Simulation summary

Q: What does DD-PBE0 on HSE06 geometries give for the (Sn<sub>Ga</sub>–V<sub>Ga</sub>) defect complex in gallium mononitride (charge -1, spin 1/2, about C1 symmetry, nucleus: Ga with 4 N at 1.92 to 1.96 Å, 1.92 Å from the atom with the most spin, the lower in isotropic coupling's size of 2 such) (remark: the isotropic part lacks core polarization)?
A: The ⁶⁹Ga isotropic hyperfine coupling is -98.3 MHz and the axial hyperfine coupling constant b of ⁶⁹Ga (with A∥ = a + 2b) is 1.02 MHz.

Q: What does r2SCAN on HSE06 geometries give for interstitial O in beta-Ga2O3 [C2/m] (charge +1, spin 1/2, about C1 symmetry, nucleus: Ga with 6 O at 1.90 to 2.03 Å, 2.0 Å from the atom with the most spin) (remark: the isotropic part lacks core polarization; in a test radical the isotropic part was over 25% off the all-electron value)?
A: The ⁶⁹Ga isotropic hyperfine coupling is -22.8 MHz and the axial hyperfine coupling constant b of ⁶⁹Ga (with A∥ = a + 2b) is 2.15 MHz.

Q: What does r2SCAN on HSE06 geometries give for the Fe<sub>Ga</sub> defect in indium gallium zinc oxide [P2/m, No. 10] (Ga and Zn ordered in rows, charge +1, spin 2, about Cs symmetry, nucleus: Ga with 4 O at 1.87 to 1.91 Å, 3.1 Å from the atom with the most spin) (remark: the isotropic part lacks core polarization; in a test radical the isotropic part was over 25% off the all-electron value)?
A: The ⁶⁹Ga isotropic hyperfine coupling is 8.45 MHz and the axial hyperfine coupling constant b of ⁶⁹Ga (with A∥ = a + 2b) is 0.97 MHz.